{"compound": "strontium thiocyanate", "space_group": "C2/c, #15", "method": "r²SCAN", "crystallographic density Dx [g/cm3]": 2.51, "energy relative to competing phases [meV atom⁻¹]": 144, "cohesive energy per atom [eV atom⁻¹]": 5.21}
{"compound": "Pb3Bi2Se6", "space_group": "R-3m, #166", "method": "r2SCAN+rVV10", "low-frequency dielectric constant": 85.5}
{"compound": "NiAs-type TiSe", "space_group": "P63/mmc", "method": "r²SCAN", "total magnetic moment per atom [μB per atom]": 0.00}
{"compound": "CaAl2ThO6", "space_group": "Pmc21", "method": "r²SCAN", "crystallographic density Dx [g/cm3]": 6.64, "cohesive energy per atom [eV atom⁻¹]": 6.78}
{"compound": "SrHg2Sn2", "space_group": "I4/mmm", "system": "wavelength: 800, thickness: 10", "method": "PBEsol", "smallest eigenvalue of the plasma frequency tensor [eV]": 2.29, "R at 800 nm [%]": 66, "Q_LSP (−ε′/ε″) at 800 nm": 0.20, "CIE 1976 lightness (L*)": 82, "a* value": -1, "CIE b*": -2}
{"compound": "LiMgPO4", "space_group": "Pna21", "method": "HSE06", "calculated energy band gap [eV]": 7.23}
{"compound": "δ-lithium aluminum oxide", "method": "HSE06", "calculated energy band gap [eV]": 8.10}
{"compound": "YZr2TaO8", "space_group": "I-42m", "method": "r²SCAN", "formation energy per atom [eV atom⁻¹]": -3.61}
{"compound": "CaGeTe2", "space_group": "Fd-3m, #227", "method": "r2SCAN+rVV10", "V/N [Å³/atom]": 29.5}
{"compound": "CsBaRhH6", "space_group": "F-43m, #216", "method": "r²SCAN", "formation energy per atom [eV atom⁻¹]": -0.52}
{"compound": "RbSn2Cl5", "space_group": "I4/mcm, #140", "method": "r2SCAN+rVV10", "formation energy per atom [eV atom⁻¹]": -1.53}
{"compound": "Pt3HgZn2", "space_group": "P4/mmm, #123", "method": "HSE06, intrinsic part, bands filled at 300 K", "intrinsic spin Hall conductivity calculated with HSE06 [ħ/e S/cm]": 450, "collinear spin Hall conductivity from HSE06 with spins parallel to the spin current [ħ/e S/cm]": 40}